Simulation summary

We ran DFT-PBEsol on double perovskite Ba2LaIrO6 (R-3) (at the lattice parameters of Ba2LaTaO6) (remark: doubtful) and found that its spin polarisation near the Fermi level is -79.10 % and its largest spin moment on one atom is 1.128 μB. We ran DFT-PBEsol on tetragonal TiIrCoAl (P4mm) (remark: doubtful) and found that its spin polarisation near the Fermi level is 14.14 %. We ran DFT-r2SCAN on cubic perovskite BaRuO3 (Pm-3m) and found that its spin polarisation near the Fermi level is -52.32 %.